Q: What does PBEsol + harmonic transition-state theory on rescaled r²SCAN geometries and vibrations give for diffusion of interstitial bromine in nickel monosilicide (Pnma) (kick-out configuration with Br in place of Si at the energy minimum, transport along the fastest axis [010], HBr/H2 atmosphere with 1 bar of each gas, hypothetical dilute solution with no compound forming) (remark: not checked against measurements; the small cell strains the interstitial, raising its energy; the small cell strains the saddle, raising its energy; one saddle of the network is mostly a move of host atoms, with an assumed prefactor; reaching this path from the most stable site may cost more)?
A: The base-10 logarithm of the permeability in atoms per meter per second at 100 °C is -87.9, the base-10 logarithm of the permeability in atoms per meter per second at 400 °C is -41.2 and the base-10 logarithm of the permeability in atoms per meter per second at 800 °C is -19.5.

Task: estimate the r²SCAN+rVV10 result for a gain peak (mostly the Ge-H stretch of GeH bonded to Ge and two Si) in the infrared difference spectrum (after less before, reacting groups only, field normal to the surface, 20 cm-1 line width) of the step Si2H6(g) → Si2H5* + H* (at two bonded surface atoms (bare Ge and bare Ge)) on otherwise H-terminated Si(110) (1.3 nm² supercell) (remark: not checked against measurements; the product may have lower forms).
Answer: IR intensity gained per cell (single-line equivalent at equal height) 9.7 km/mol

Task: estimate the rev-vdW-DF2//r²SCAN+rVV10 result for the etch reaction HfF4(s) + 4 CF3COOH(g) → Hf(CF3COO)4(g) + 4 HF(g) of bulk HfF4 (C2/c) (remark: only r2SCAN+rVV10 has a lab check's verdict).
Answer: total reaction energy per atom removed 2.89 eV

Task: estimate the r2SCAN result for Zn substituting for Al at the Σ3 (111)[1-10] symmetric tilt grain boundary in CsCl-type NiAl (one solute atom per 0.57 nm²) (remark: not checked against measurements).
Answer: lowest segregation energy, referenced to a substitutional site in bulk NiAl (negative values favour segregation) 0.01 eV

Task: estimate the HSE06 result for the (Al_{B}–B_{N}) defect complex in h-boron nitride (S = 1/2 center of roughly Cs symmetry in charge state +1, lattice constants from experiment).
Answer: net spin magnetization summed over all Al sites 0.13 electrons, net spin magnetization summed over all B sites 0.58 electrons and net spin magnetization summed over all N sites 0.29 electrons

Task: estimate the HSE06 on r²SCAN geometries result for an In atom (bonded to 5 O; to 6 O without the defect; 2.41 Å from the defect) at an O vacancy (charge +2; the missing O was bonded to 4 In; nearest metals In at 2.2 Å, In at 2.2 Å, In at 2.4 Å, In at 2.4 Å and In at 3.0 Å) in non-crystalline In-Zn oxide of metal composition In:Zn = 5:1 (remark: such values missed their lab check, which had only other elements; a learned potential made the glass).
Answer: ¹¹⁵In quadrupolar coupling constant C_Q 226 MHz

Task: estimate the HSE06 result for Te migration by the vacancy mechanism in 3C-SiC (F-43m) (path: the lowest for long-range travel, on Si's site, paired with a vacancy of Si, charge 0) (remark: depends on the cell's size; not checked against measurements).
Answer: migration energy barrier 5.55 eV, migration volume (positive if pressure raises the barrier) 12.4 Å³, biaxial strain sensitivity of the activation energy for migration, (001) plane, tension positive, signed minimum over orientations -376 meV/%, dE_m/dε for in-plane biaxial strain, (001) plane (ε > 0 in tension, max. over orientations) -34 meV/%, lowest (signed) strain coefficient of the migration energy among orientations, under uniaxial tension along [110] -204 meV/% and maximum strain derivative of the migration barrier over orientations, uniaxial stress along [110] (tensile strain positive) 48 meV/%

Task: estimate the r²SCAN molecular dynamics result for the P PKA in indium monophosphide (F-43m) (one 10.9 eV recoil event along [0.75 0.4 1] in a 144-atom cell at 0 K, 4-fold coordinated by In, launched 54° from the vector to a bonded neighbour, initial line of flight passing 1.4 Å from the P atom 3.9 Å ahead) (remark: may be off, as a trajectory didn't conserve energy well).
Answer: potential energy relative to the perfect crystal at 39.92 fs 6.93 eV, potential energy relative to the perfect crystal at 59.66 fs 8.47 eV, potential energy relative to the perfect crystal at 86.82 fs 8.32 eV, potential energy relative to the perfect crystal at 133.29 fs 8.04 eV, potential energy relative to the perfect crystal at 195.83 fs 8.18 eV and potential energy relative to the perfect crystal at 289.74 fs 8.69 eV

Task: estimate the r²SCAN+rVV10 result for RuCp2 adsorbed on amorphous Ta2O5 with 4.7 OH per nm² (not dissociated, surface concentration 0.79E14 cm-2) (remark: one small patch, and a learned potential made the glass; the surface is metastable, as it has a lower form).
Answer: nearest nonbonded approach of adsorbate Ru to surface H 2.57 Å and largest change in d(Ru–C) from the free to the adsorbed molecule 0.015 Å

Q: What does rev-vdW-DF2 give for the reaction tmm* → CH2CCH2* + CH2* on Hf/N-terminated HfN(100) (tmm: trimethylenemethane)?
A: The d_TS(C–C) of the breaking bond is 2.31 Å, the rigid-slab imaginary frequency at the first-order saddle point, given as a positive number is 235 cm⁻¹, the net QTAIM charge on the adsorbate in the transition state is -1.86 e and the ΔZPE‡ (forward) is -0.14 eV.

Q: What does PBEsol give for a single Co adatom at a B step (with a triangular microfacet) of Au(111) (remark: the same calculation in r2SCAN+rVV10 missed its lab check on metal adatoms)?
A: The atomic adsorption energy at the ascending step edge, relative to the free atom (negative if bound) is -4.084 eV.

Task: estimate the HSE06 (relaxed in HSE06) result for F_O in a-InGaZnO4 (original O-site coordination: 1 Ga + 2 Zn at 1.83, 1.93 and 1.96 Å, respectively) (remark: a learned potential made the glass; not checked against measurements; one site in one model; includes a lasting rearrangement of the glass).
Answer: Fermi level, counted upwards from the conduction band minimum, at which the ion takes two electrons and parts into a neutral O vacancy and a distant ion (charge +1) 0.73 eV

Q: What does r²SCAN+rVV10 give for the reaction Se-Se + H2S → Se-SH + H-Se of one molecule with one Se-Se bond in a-GeSe2 (at one 2.36 Å bond picked as typical, with the attacked Se bonded to 1 Se and 1 Ge, and the leaving Se to 1 Ge and 1 Se at an angle of 98° to the bond, before the molecule comes) (remark: a learned potential made the glass)?
A: The atoms-in-molecules (AIM) charge on the Se undergoing attack is -0.23 e and the Bader charge on the leaving Se atom is -0.23 e.

Q: What does HSE06 on r²SCAN geometries give for an O atom (bonded to 1 In and 2 Ga; 3.79 Å from the defect) at interstitial H (charge -1; as H on metal; nearest metals In at 1.8 Å, In at 2.2 Å, In at 2.5 Å, Ga at 3.0 Å and Ga at 3.2 Å) in non-crystalline In-Ga oxide of metal composition In:Ga = 1:1 (remark: such values missed their lab check; a learned potential made the glass; usually not the lowest form at this charge)?
A: The ¹⁷O quadrupolar coupling constant C_Q is 5.91 MHz.

Q: What does r²SCAN on HSE06 geometries give for Cd_{In} in bixbyite indium sesquioxide (Ia-3) (charge +1, spin 1, on the In site with 6 O at a mean 2.19 Å, about C2 symmetry, nucleus: O with 3 In at 2.16 to 2.19 Å and 1 Cd at 2.25 Å, 2.84 Å from the atom with the most spin, mean of 2 alike) (remark: a lower, rearranged state exists)?
A: The ¹⁷O quadrupolar coupling constant C_Q is -2.61 MHz and the local spin population from Voronoi analysis is 0.142 electrons.

Q: What does PBEsol ΔSCF on r²SCAN+rVV10 geometries give for a C atom (in CO; bonded to O, and to Co of the surface) of the adsorbed product of the step CCTBA → CO* + C11H10Co2O5* (CCTBA dissociates at its Co-C bond) on bare Co(0001) (coverage 1.19 per nm²) (remark: its lab check passed, but had no case like this; the product may have lower forms)?
A: The C 1s core-level binding energy relative to E_F (calibrated against one experimental peak) is 285.77 eV.